SnPbSb2 [No. 160], (11-20) face, 6.2 Å film by DFT-PBE (remark: doubtful) → DOS within ~0.2 eV of E_F 0.473 states/eV per atom
AgSc, (110)-oriented slab, about 7 Å thick, with Lu for the outermost Sc by DFT-r2SCAN → DOS within ~0.2 eV of E_F 0.834 states/eV per atom
PtAu [No. 123], (110) face, 9.9 Å film by DFT-PBEsol → DOS within ~0.2 eV of E_F 0.884 states/eV per atom
Al4WTi [No. 38], (010) face, 7.7 Å film by DFT-PBE → DOS within ~0.2 eV of E_F 0.734 states/eV per atom
Al2CS [No. 160], (11-20) face, 5.1 Å film by DFT-PBEsol → DOS within ~0.2 eV of E_F 0.242 states/eV per atom
WMo5 [P2/m], (100) surface, 10.8 Å film by DFT-PBEsol → DOS within ~0.2 eV of E_F 0.616 states/eV per atom
C14 Laves phase Fe2Nb, (10-10) face, 4.1 Å film by DFT (LDA) → DOS within ~0.2 eV of E_F 1.524 states/eV per atom, degree of spin polarisation around E_F -27.06 %, highest spin moment of any atom 2.226 μB
iron [No. 225], (001) face, 18.7 Å film by DFT-r2SCAN (remark: doubtful) → DOS within ~0.2 eV of E_F 1.754 states/eV per atom
indium phosphide, (110)-oriented slab, about 10 Å thick, with Ga for the outermost In by DFT-PBE (remark: doubtful) → DOS within ~0.2 eV of E_F 0.523 states/eV per atom
PtRh [No. 123] by DFT-PBEsol → DOS within ~0.2 eV of E_F 1.688 states/eV per atom, Fermi velocity averaged over the Fermi surface 4.332 10⁵ m/s
Zr2CN [No. 166], (11-20) face, 9.8 Å film by DFT-PBE → DOS within ~0.2 eV of E_F 0.395 states/eV per atom
hcp cobalt, (0001) face, 17.8 Å film by DFT-PBEsol → DOS within ~0.2 eV of E_F 0.859 states/eV per atom, degree of spin polarisation around E_F -63.92 %, highest spin moment of any atom 1.685 μB
TiSi2-type titanium digermanide, (100) face, 3.8 Å film by RPBE → DOS within ~0.2 eV of E_F 0.659 states/eV per atom
rock-salt yttrium bismuthide [No. 225] by LDA (VWN) → DOS within ~0.2 eV of E_F 0.153 states/eV per atom, Fermi velocity averaged over the Fermi surface 6.941 10⁵ m/s
face-centered cubic nickel, (001) face, 3.5 Å film by DFT-PBEsol → DOS within ~0.2 eV of E_F 1.683 states/eV per atom, degree of spin polarisation around E_F -76.76 %, highest spin moment of any atom 0.698 μB
TaSe2 [P63/mmc] by rVV10 → DOS within ~0.2 eV of E_F 0.830 states/eV per atom
NbTa2C3 [No. 164] by DFT (LDA) → DOS within ~0.2 eV of E_F 0.297 states/eV per atom, isotropic shear modulus μ (Hill approximation) 232.0 GPa, Hill Young's modulus E_H 570.7 GPa, elastic constant C11 645.8 GPa, elastic constant C12 181.2 GPa, elastic constant C13 229.4 GPa
monoclinic tantalum ditelluride [No. 12] by r2SCAN+D3(BJ) → DOS within ~0.2 eV of E_F 0.363 states/eV per atom
TiTa2C3 [No. 164], (10-10) face, 8.1 Å film by DFT-PBEsol → DOS within ~0.2 eV of E_F 0.380 states/eV per atom
AuCoSi4 [No. 166], (11-20) face, 7.8 Å film by DFT (LDA) → DOS within ~0.2 eV of E_F 0.421 states/eV per atom
NiPtSi2 [No. 31], (100) face, 3.5 Å film by DFT-PBE → DOS within ~0.2 eV of E_F 0.583 states/eV per atom
molybdenum tetraboride [No. 71], (110) face, 12.6 Å film by DFT-PBEsol → DOS within ~0.2 eV of E_F 0.205 states/eV per atom
WNbS4 [No. 8], free-standing 2D crystal, 2 layers by DFT-PBE → DOS within ~0.2 eV of E_F 0.455 states/eV per atom
ordered W0.5Mo0.5N [No. 156], (11-20) face, 4.4 Å film by DFT-PBE → DOS within ~0.2 eV of E_F 0.490 states/eV per atom